Calculations on an AlZnCa(100) slab [Imm2] (4.5 Å slab) with r2SCAN (remark: doubtful) yield a density of states within about 0.2 eV of the Fermi level of 0.556 states/eV per atom.
With PBEsol+D3(BJ), we obtain for Ag2ClI [I-42d] (remark: doubtful: it relaxed to a cell whose proportions differ from the given one's by over 8%) a calculated band gap of 1.36 eV.
With r2SCAN+D3(BJ), we obtain for a zinc dopant on a copper site (ZnCu) (site 1 of 2) in Cu2Ti [P63/mmc] (substitution level 1/24) a density of states within about 0.4 eV of the Fermi level of 0.740 states/eV per atom, a spin polarisation near the Fermi level of 17.17 %, a net spin moment of the cell of 20.32 μB and a largest spin moment on one atom of 1.278 μB.
Calculations on Sb substituting for Te (site 1 of 2) in Pt5S2Se6Te2 [P1] (1 in 4) with HSEsol yield a density of states within about 0.4 eV of the Fermi level of 0.137 states/eV per atom.
With HSE06, we obtain for TiNbCo2Cu [Pmc21] (remark: doubtful: the cell and its end members may not have kept one structure) an energy of mixing from Ti2Co2Cu and Nb2Co2Cu in the P4/mbm structure of 7.241 meV/atom.
With HSE06+D3, we obtain for Hg6As3PCl4 [P1] a volume of 29.2 Å³ per atom.
With HSE06, we obtain for the (101) surface of BaPt2Al2 [I4/mmm] (8.0 Å film) a calculated band gap of 0.00 eV.
With PET-OMat-S (machine-learned potential), we obtain for a SnRh5(010) slab [C2/m] (5.8 Å slab) a surface energy of 1.94 J/m².
With BEEF-vdW, we obtain for Si substituting for Ge in Zr4AuGe [P4/mcc] (1 in 4) a density of states within about 0.4 eV of the Fermi level of 0.991 states/eV per atom.
Calculations on neutral oxygen in an interstitial position (O_i) in Sc7Y [Fm-3m] (Y-rich environment, 32 atoms per supercell) with PBEsol yield a defect formation energy of -6.13 eV.
Calculations on a neutral missing platinum atom (VPt) (site 2 of 3) in PdPt5Se12 [C2/m] (36-atom host supercell) with r2SCAN+D3(BJ) yield a mean outward shift of the defect site's first shell of neighbours of -0.132 Å and a largest shift of a host atom of 0.595 Å.
With PBEsol, we obtain for a Bi2La4AsN2(010) slab [C2/m] (8.3 Å slab) (remark: doubtful) a density of states within about 0.2 eV of the Fermi level of 0.239 states/eV per atom.
With r2SCAN, we obtain for PtCr4Mo [F-43m] a lattice constant a of 6.716 Å.
With r2SCAN, we obtain for a gallium dopant on a boron site (GaB) in B27-TiB (dopant: Ga, 12.5%) a lattice constant a of 6.230 Å, a lattice constant b of 3.125 Å, a lattice constant c of 4.633 Å, a mean distance from the doped site to its 2 nearest neighbours of 2.090 Å and a change in volume per atom of 6.438 %.
With r2SCAN+SOC, we obtain for a neutral hafnium interstitial (Hf_i) in Bi3Hf2Cu [P-4m2] (24-atom supercell, elemental reference states) (remark: doubtful: it includes the strain energy of another functional's geometry) a defect formation energy of 1.39 eV.
Calculations on a TaGaO4(110) slab [C2/m] (10.8 Å slab) with HSE06 yield a mean distance to the nearest neighbour of 1.865 Å, a distance between the film's outermost nuclei of 9.382 Å and a shortest distance between two atoms of 1.786 Å.
With BLYP, we obtain for a thallium dopant on an indium site (TlIn) (next to 12 In) in ordered In0.875Al0.125 [Fm-3m] (substitution level 1/28) (remark: doubtful) a density of states within about 0.4 eV of the Fermi level of 0.583 states/eV per atom.
Calculations on an ordered In0.2Ga0.8P(11-20) slab [R3m] (3.9 Å slab) with HISS yield an ionization potential of 6.32 eV.
Calculations on a platinum dopant on a gold site (PtAu) (site 4 of 7) in Cu3Au13 [Amm2] (substitution level 1/26) with r2SCAN+SOC yield a density of states within about 0.4 eV of the Fermi level of 0.288 states/eV per atom.
With PBEsol, we obtain for C substituting for B in NpB12 [Fm-3m] (8.33% C) a lattice constant a of 7.340 Å, a mean distance from the doped site to its 5 nearest neighbours of 1.687 Å and a change in volume per atom of -2.939 %.
With r2SCAN, we obtain for an AlCr5(110) slab [P4/mmm] (8.1 Å slab) (remark: doubtful) a density of states within about 0.2 eV of the Fermi level of 0.498 states/eV per atom, a spin polarisation near the Fermi level of -0.36 % and a largest spin moment on one atom of 3.336 μB.
Calculations on an In2TeS4(100) slab [I4/m] (3.6 Å slab) with HLE17 yield a work function of 7.58 eV.
With SevenNet-0 (machine-learned potential), we obtain for ordered Sr0.2Ca0.8O [C2/m] a bulk modulus of 96 GPa.
With CHGNet 0.3.0 (machine-learned potential), we obtain for V2MgO5 [Cmcm] a volume of 13.3 Å³ per atom.